First-principles data

diamond cubic silicon (space group Fd-3m), tin–cobalt defect pair (Sn_Si–Co_i), charge +1, spin 1, about C2v symmetry, nucleus: Co with 9 Si at 2.40 to 2.77 Å and 1 Sn at 2.85 Å, part of the defect and with the most spin by DD-PBE0 on HSE06 geometries (remark: transition-metal guests' couplings missed their lab check; the orbital term is left out, and may be large) → one-third of the trace of the ⁵⁹Co hyperfine tensor -104 MHz, axial part (A∥ − A_iso)/2 of the ⁵⁹Co hyperfine coupling -2.76 MHz